DFT results

At the PET-OMat-S (machine-learned potential) level, Mg₄Nb₄FeRu₃Ni₄ in P4̄3m, #215 shows a shear modulus (VRH average) of 46.34 GPa, an aggregate Young's modulus Y (VRH) of 126.6 GPa, a highest zone-center phonon frequency of the computed cell of 329.3 1/cm, an enthalpy of mixing ΔH_mix from the F4̄3m end members MgNbRuNi and MgNbFeNi of 0.227 meV per atom, a polycrystalline Poisson's ratio ν (Hill average) of 0.366 and a polycrystalline longitudinal sound velocity of 5.399 km/s. According to SevenNet-0 (machine-learned potential), TaPt3Ni in C2/c (remark: without LO-TO splitting) has a top zone-centre optical mode of 189 1/cm. At the DFT (PBEsol) level, Mg₂Cd₄SSe₅ in P1, #1 shows a mean atomic volume of 26.9 A^3/atom. According to r2SCAN meta-GGA, the (100) facet of Ni₂CuAl in I4̄m2, #119 (3.6 Å thin film) has a DOS near EF (about ±0.2 eV) of 0.812 states/eV per atom.